Calculated properties

Ra2Mg2SbPH2 (No. 6) was studied in PET-MAD-S 1.6 (machine-learned potential), where its energy of mixing from RaMgPH and RaMgSbH in the P3m1 structure equals 6.197 meV/atom. Within HSE06, Ra4Mg4SbP3H4 (No. 156) is found to have an energy of mixing from RaMgPH and RaMgSbH in the P3m1 structure of 7.691 meV/atom.